Calculated properties

Sn₂CGe [Fmm2, #42]
functional: SevenNet-0 (machine-learned potential)
polycrystalline shear modulus in the Voigt-Reuss-Hill approximation: 6.64 GPa
aggregate Young's modulus Y (VRH): 18.60 GPa
ν_VRH: 0.400
polycrystalline longitudinal sound velocity: 2.837 km s⁻¹
isotropic aggregate V_S: 1.159 km s⁻¹
Debye temperature from elastic wave velocities: 130.1 K